{"compound": "trigonal W2MoO9", "space_group": "P-3m1, trigonal", "method": "PBE", "remark": "doubtful: it includes the strain energy of another functional's geometry", "excess enthalpy over a mechanical mixture of Pm-3m WO3 and Pm-3m MoO3 [meV/atom]": 1.785}
{"compound": "cubic WMo3O12", "space_group": "Im-3m, cubic", "method": "PBEsol", "remark": "doubtful: it includes the strain energy of another functional's geometry", "excess enthalpy over a mechanical mixture of Pm-3m WO3 and Pm-3m MoO3 [meV/atom]": 2.625}
{"compound": "trigonal WMo2O9", "space_group": "P-3m1, trigonal", "method": "MACE-MPA-0 (machine-learned potential)", "remark": "doubtful: the cell and its end members may not have kept one structure", "excess enthalpy over a mechanical mixture of Pm-3m WO3 and Pm-3m MoO3 [meV/atom]": 0.260}